First-principles data

According to B3LYP-D4/C-PCM, the second transition state in the aqueous cleavage of the Y-O bond of Y(OH)2(H2O)-OSi(OH)3 (a cluster model of a silicate of Y) by HF2⁻ (3 further explicit waters, etchant at 1 mol/L, a path on which the metal first binds the new group; at this point: Y-F forms) has an imag. freq. (abs. value) of 73 cm⁻¹.

At the HSE06 ΔSCF on r2SCAN+rVV10 geometries level, a Cl atom (bonded to Hf; accepting an H bond from N; one of 2 alike) of intact adsorbed HfCl4 on GaN (10-10) face with all top gallium sites singly occupied by NH2 and all top nitrogen sites singly occupied by hydrogen (1.01 nm⁻² coverage) (remark: its lab check passed, but had no case like this) shows a Cl 2p3/2 binding energy (referenced to the vacuum level of the adsorbate-free surface, calibrated to one measured line) of 202.74 eV.

According to r2SCAN+rVV10 on rev-vdW-DF2 geometries, an ordered monolayer of the phosphonic acid C12H27O3P (R-PO(OH)2 → RPO3H* + ½ H2, R = dodecyl) on pristine RuAl(110) (remark: this kind of calculation missed its lab check; r2SCAN+rVV10's magnetism here may be an artefact) has a grafting density σ with the lower energy per molecule (tested at 3.19 and 3.99) of 3.19 molecules/nm².

According to dielectric-dependent r2SCAN hybrid on r2SCAN geometries, Hf on Si's site at the perfect screw dislocation in Si [Fd-3m] (Burgers vector 1/2⟨110⟩, line along ⟨110⟩, core structure: glide set, reconstructed with a double period, one defect per 15.4 Å of line) (remark: the same calculation in r2SCAN missed its lab check) has a defect–dislocation binding energy for q = 0, positive for attraction of 1.66 eV.

According to ωB97M-V/SMD//B3LYP-D4, the aqueous oxidation of the Ge-Si bond of GeH2(OH)-SiH3 (a cluster model of SiGe) by ClO⁻ (3 further explicit waters, etchant at 1 mol/L, multistep oxidation) (remark: this method missed its lab check) has a free energy of the pre-reaction complex with respect to the isolated reactants at 25 °C of 23.3 kJ/mol, a Gibbs free energy of the intermediate (adduct) relative to the separated reactants at 25 °C of 32.7 kJ/mol, a Gibbs energy of the second transition state relative to the separated reactants, Si–O forms, Ge–Si breaks and O–Cl breaks, 25 °C of 45.5 kJ/mol and a ΔG of the product complex vs. separated reactants (25 °C) of -412.2 kJ/mol.

At the RPBE//rev-vdW-DF2 level, Mo(PF3)5* dissociation to Mo(PF3)4* + PF3* on β-Mo2N(001) (Mo/N termination) (remark: the path may rise further; a lower path, on which other bonds change too, may exist; only an estimate, as no saddle converged) shows an activation barrier relative to the adsorbed reactant of 0.88 eV.

According to r2SCAN on HSE06 geometries, the yttrium–magnesium complex (Y_Hf–Mg_Hf) in monoclinic hafnium oxide (charge 0, spin 1/2, about C1 symmetry, nucleus: Hf with 7 O at 2.09 to 2.26 Å, 3.1 Å from the atom with the most spin) (remark: the isotropic part lacks core polarization) has an isotropic hyperfine coupling constant of ¹⁷⁷Hf of -8.16 MHz and an axial part (A∥ − A_iso)/2 of the ¹⁷⁷Hf hyperfine tensor of 0.31 MHz.

At the DD-RSH-CAM level, Cd on Nb's site in B-Nb2O5 [C2/c] shows a (-3/-2) level relative to the valence band maximum of 2.20 eV and a (-3/-2) level's depth below the conduction band minimum of 2.62 eV.

At the G0W0@ωB97X-D3(BJ)//ωB97X-D3(BJ) level, gaseous ZnH(OEt) (name: ethoxohydridozinc) (remark: not checked against measurements) shows a binding energy of occupied level 8, counted from the highest, with levels of like energy grouped of 16.0 eV, a binding energy of occupied level 9, counted from the highest, with levels of like energy grouped of 17.5 eV, a binding energy of occupied level 10, counted from the highest, with levels of like energy grouped of 17.6 eV, a binding energy of occupied level 11, counted from the highest, with levels of like energy grouped of 20.4 eV, a binding energy of occupied level 12, counted from the highest, with levels of like energy grouped of 24.0 eV and a binding energy of occupied level 13, counted from the highest, with levels of like energy grouped of 29.7 eV.

At the DFT (r2SCAN) level, F on O's site next to Y on La's site in hexagonal La2O3 [P-3m1] (in its lowest form at each charge) (remark: not checked against measurements) shows a relaxation volume for q = +1, EF at the VBM of -4.1 Å3, a relaxation volume for q = +1, EF at the CBM of -3.8 Å3, a sensitivity of the defect formation energy to biaxial tensile strain in the (001) plane, charge state +1, electron chemical potential at the VBM of 58 meV/%, a strain derivative of the defect formation energy for uniaxial stress along [100] (tensile strain positive), charge state +1, EF at the VBM, minimum over defect orientations of 7 meV/% and a maximum strain derivative of the defect formation energy over orientations, uniaxial tension along [100], charge state +1, Fermi level at the VBM of 19 meV/%.

At the harmonic transition-state theory on RPBE//rev-vdW-DF2 level, the reaction (CH3)2NNH2* → CH3N(CH2)NH2* + H* on Rh(111) precovered with 1.9 acac per nm² (1.57 nm² cell, acac: acetylacetonate) (remark: the barrier may be too high, as the path starts above the reactants' lowest state; any barrier to entering the layer is left out; may be too fast, as any rise to the separated fragments isn't counted) shows a log₁₀ of the reaction probability per gas-surface collision at 300 °C, without blocking by the layer of -12.1.

According to hybrid DFT (HSE06), V_C close to the interface between nitrided SiO2 and the polar faces of 4H-SiC (3.2 Å into the 4H-SiC from interface 2, the C face, (000-1), of 4H-SiC against nitrided SiO2, at a site bonded to 4 Si) (remark: one site in one model) has a spin-only total magnetic moment of the supercell, charge state +2 of 0.00 μ_B and a d(Si–Si), shortest across the vacancy in the +2 charge state of 3.10 Å.